[LDA] FrRbK2OBr2 (I4mm): volume = 31.8 Å³ per atom
[LDA] Pb2Sn2Se3Te (Pmmm): volume = 27.6 Å³ per atom
[HSE06] Sn9Si (R3m), +2% biaxial strain in the (0001) plane: volume = 34.6 Å³ per atom
[r²SCAN] lithium lanthanum telluride (LiLaTe2) (P-3m1): volume = 32.0 Å³ per atom
[PET-OMat-S (machine-learned potential)] intermetallic MgLaZn2In (I-4m2): volume = 22.9 Å³ per atom
[HSE06] AlBAs2 (P-4m2), -1.5% biaxial strain in the (001) plane: volume = 17.6 Å³ per atom
[PBEsol] Ta4As5P3 (P1): volume = 16.8 Å³ per atom
[PET-OMat-S (machine-learned potential)] Cd2SiS4 (I-42m), +3% strain applied along the [100] axis: volume = 25.8 Å³ per atom
[PET-MAD-S 1.6 (machine-learned potential)] ordered AlAs0.2Sb0.8 (R3m), biaxially strained by -0.8% in the (0001) plane: volume = 27.8 Å³ per atom
[r²SCAN] intermetallic Sc2AgGa3 (Pmm2): volume = 18.0 Å³ per atom
[PET-OMat-S (machine-learned potential)] ZrTiRu (I4mm): volume = 17.3 Å³ per atom
[SevenNet-0 (machine-learned potential)] Zn4SSe2Te (Cm): volume = 24.2 Å³ per atom
[vdW-DF3-opt1] sodium mercury bismuth fluoride (NaHgBiF6) (P3): volume = 13.0 Å³ per atom
[SevenNet-l3i5 (machine-learned potential)] BaLuO6Br (P312), at a pressure of 3 GPa: volume = 15.8 Å³ per atom
[PBEsol] cesium rubidium indium fluoride (Cs2RbInF4) (P2/m): volume = 23.7 Å³ per atom
[BEEF-vdW] RhPtCu4 (P4/mmm): volume = 13.3 Å³ per atom
[LDA] intermetallic TaNiAl (P-6m2): volume = 13.8 Å³ per atom
[r²SCAN] Ta3Co2In3 (P-62m): volume = 17.1 Å³ per atom
[PET-OMAD-S (machine-learned potential)] In4NAs2P (R3m): volume = 24.1 Å³ per atom
[r²SCAN] intermetallic MnIn (P6/mmm), +1% strain applied along the [11-20] axis: volume = 21.4 Å³ per atom
[r²SCAN] ZrAg5 (P4/mmm): volume = 18.1 Å³ per atom
[PBEsol] ordered Sn0.5Ge0.5S2 (I-4), biaxially strained by +1.5% in the (100) plane: volume = 26.1 Å³ per atom
[PBEsol+D3] GaAlAsSb (Pmm2): volume = 25.8 Å³ per atom
[rVV10] Li2HfCl6 (lithium hafnium chloride) (R-3), -1% strain applied along the [11-20] axis: volume = 22.2 Å³ per atom
[PET-OMat-S (machine-learned potential)] potassium indium sulfide (KInS) (P21/m): volume = 32.4 Å³ per atom
[r²SCAN] Ge5HfN8 (R-3m): volume = 10.6 Å³ per atom
[r²SCAN] Ba4P2O (Cmce), biaxially strained by -1% in the (001) plane: volume = 31.6 Å³ per atom
[BEEF-vdW] Cd5STe3Se (P1): volume = 33.5 Å³ per atom
[MACE-MPA-0 (machine-learned potential)] Al2PSbO8 (Cmmm): volume = 9.4 Å³ per atom
[PBEsol] intermetallic MgMnPt2 (Pmmm): volume = 14.7 Å³ per atom
[PET-OMAD-S (machine-learned potential)] ordered Ga0.5Al0.5P (P21/m): volume = 20.5 Å³ per atom
[LDA] Ca2CuAuN (P4/mmm): volume = 17.3 Å³ per atom